First-principles data

At the transition-state theory on optB88-vdW//r2SCAN+rVV10 (no better than guessing on published processes) level, the initial uptake of MoO2Cl2 after the inhibitor HCOOH (100 Pa; a layer with a one-molecule gap in each cell wherever it stays) on clean Mo(110) compared with amorphous SiO2 with an OH density of 4.1 nm⁻² (precursor at 10 Pa) (remark: r2SCAN+rVV10 missed its lab check on sticking probabilities; first steps on ideal surfaces, not a film's selectivity; one patch of a glass that a learned potential made; the limits are for a further step that takes 1 s or no time; the slab has a lower form; this approach missed its lab check on selectivity; uptake on SiO2 may be too low) shows a lower limit of log_10[R_uptake(Mo(110))/R_uptake(SiO2)] at 250 °C of -0.8 and an upper limit of log10 of the uptake rate on Mo(110) over that on SiO2 at 250 °C of 7.6.